Calculated properties

According to r2SCAN-D4//PBE0-D3(BJ), the gas-phase reaction Co(EtCp)2 + H2O → Co(EtCp)(OH) + EtCpH (remark: not checked against measurements; a ground state's spin is unsure) has a reaction enthalpy at 298 K of 136.2 kJ/mol.
At the PBE0-D3(BJ)//ωB97X-D3(BJ) level, the gas-phase abstraction pathway from AlH(CH$_3$)$_2$ + OH to Al(CH$_3$)$_2$ + H$_2$O shows a reaction enthalpy at 298 K of -141.8 kJ/mol.
According to CCSD(T)//ωB97X-D3(BJ), the gas-phase abstraction pathway from Al(C$_2$H$_5$)$_3$ + OH to Al(CH$_3$CH)(C$_2$H$_5$)$_2$ + H$_2$O has a reaction enthalpy at 298 K of -108.6 kJ/mol.
According to PBE0-D3(BJ), the gas-phase reaction SbH2Cl → SbH + HCl (remark: not checked against measurements) has a reaction enthalpy at 298 K of 148.6 kJ/mol and a reaction entropy at 298 K and 1 bar of 120 J/(mol K).
According to ωB97M-V//PBE0-D3(BJ), the gas-phase reaction In(OMe)3 + H2S → In(OMe)2(SH) + MeOH (remark: not checked against measurements) has a reaction enthalpy at 298 K of -70.2 kJ/mol, a Gibbs energy of reaction at 298 K and 1 bar of -76 kJ/mol, a Gibbs energy of reaction at 500 K and 1 bar of -81 kJ/mol and a Gibbs energy of reaction at 700 K and 1 bar of -86 kJ/mol.
According to CCSD(T)//PBE0-D3(BJ), the gas-phase reaction BiH2(NH2) → BiH + NH3 (remark: not checked against measurements; spin-orbit coupling is treated only roughly) has a reaction enthalpy at 298 K of -29.4 kJ/mol.
According to RPBE//PBE0-D3(BJ), the gas-phase reaction Ru(dmbd)(CO)3 → Ru(dmbd)(CO)2 + CO (dmbd: 2,3-dimethylbutadiene) (remark: the same calculation in ωB97M-V missed its lab check) has a reaction enthalpy at 298 K of 145.7 kJ/mol.
According to r2SCAN-D4//PBE0-D3(BJ), the gas-phase reaction InMe2(OMe) → InHMe2 + HCHO (remark: not checked against measurements) has a reaction enthalpy at 298 K of 138.2 kJ/mol.
According to PBE0-D3(BJ)//ωB97X-D3(BJ), the gas-phase silylation reaction AlH(CH$_3$)$_2$ + SiH$_4$ → Al(SiH$_3$)(CH$_3$)$_2$ + H$_2$ (remark: not checked against measurements) has a reaction enthalpy at 298 K of 1.2 kJ/mol.
At the ωB97M(2)//PBE0-D3(BJ) level, the gas-phase reaction cyclo[CH2CH2CH2CH2CHCH] → cyclo[CH2CH2CH2CHCHCH] + H (remark: not checked against measurements) shows a reaction enthalpy at 298 K of 352.9 kJ/mol.
According to ωB97M-V//PBE0-D3(BJ), the gas-phase reaction SiMeCl3 + H2O → SiCl3(OH) + CH4 has a reaction enthalpy at 298 K of -88.9 kJ/mol, a Gibbs energy of reaction at 298 K and 1 bar of -89 kJ/mol, a Gibbs energy of reaction at 500 K and 1 bar of -88 kJ/mol and a Gibbs energy of reaction at 700 K and 1 bar of -88 kJ/mol.
At the CCSD(T)//PBE0-D3(BJ) level, the gas-phase reaction GaH2(SiMe3) → GaH + SiHMe3 (remark: not checked against measurements) shows a reaction enthalpy at 298 K of 54.9 kJ/mol.
According to PBE0-D3(BJ)//ωB97X-D3(BJ), the gas-phase ligand exchange Rh(CH2CHCHCH2)Cp + Al(CH3)3 → Rh(CH2CHCHCH2)(CH3) + Al(CH3)2Cp (remark: not checked against measurements) has a reaction enthalpy at 298 K of 181.6 kJ/mol.
At the CCSD(T)//PBE0-D3(BJ) level, the gas-phase reaction cyclo[C(CH2CH3)(SiI3)CHCHCHCH] → EtCp + SiI3 (remark: not checked against measurements) shows a reaction enthalpy at 298 K of 280.5 kJ/mol.
At the r2SCAN-D4//ωB97X-D3(BJ) level, the bimolecular gas-phase exchange SiBr$_4$ + SiH$_3$N(CH$_3$)$_2$ → SiBr$_3$N(CH$_3$)$_2$ + SiH$_3$Br (remark: not checked against measurements) shows a reaction enthalpy at 298 K of -34.2 kJ/mol.
According to PBE0-D3(BJ), the gas-phase reaction Ni(dmamp)2 + HF → NiF(dmamp) + Hdmamp (dmamp: 1-dimethylamino-2-methyl-2-propoxo) (remark: not checked against measurements; a ground state's spin is unsure) has a reaction enthalpy at 298 K of 39.5 kJ/mol and a reaction entropy at 298 K and 1 bar of 106 J/(mol K).